Simulation summary

- orthorhombic Ta4Mo3Ir (#47), +2.4% biaxial strain in the (001) plane: WC calculated bandgap energy 0.00 eV